First-principles data

PET-OMAD-S (machine-learned potential) gives TiMoGe2Si2 (space group C2) a wavenumber of the lowest-lying optical phonon at the Brillouin zone centre (negative if imaginary) of 138.0 cm-1.